* Ca4SiN4 (P-1): r2SCAN electron mass (at 11° from [10−1]) 0.39 m_e, electron mass (at 15° from [1−11]) 0.49 m_e, electron mass (at 13° from [110]) 0.74 m_e
* Tl2NiGeO6 (C2/m): r2SCAN+U electron mass (at 3° from the normal to the bc plane) 0.23 m_e, electron mass (across that direction) 0.20 m_e
* Ir2O7Sr3 (P2/c, monoclinic): r2SCAN electron mass (along c) 2.7 m_e, electron mass (along b) 5.8 m_e, electron mass (normal to the bc plane) 45 m_e
* O2Zr (Pnma, orthorhombic): r2SCAN electron mass (along b) 0.69 m_e, electron mass (along a) 5.2 m_e, electron mass (along c) 8.8 m_e
* C18H6Ca3O12 (R-3, rhombohedral): r2SCAN+rVV10 electron mass (in the ab plane) 7.9 m_e, electron mass (along c) 14 m_e
* K2N6Re2Th (C2/m, monoclinic): r2SCAN electron mass (along b) 0.49 m_e, electron mass (along c) 0.65 m_e, electron mass (normal to the bc plane) 12 m_e
* C7H3ClN4 (P21/c, monoclinic): r2SCAN+rVV10 electron mass (at 10° from the normal to the ab plane) 2.3 m_e, electron mass (along b) 2.8 m_e, electron mass (at 10° from a) 23 m_e
* AlCr3FeMgO8 (P1, triclinic): r2SCAN+U electron mass (at 5° from [1−11]) 1.4 m_e, electron mass (at 5° from [11−1]) 1.9 m_e, electron mass (at 18° from [1−1−1]) 5.5 m_e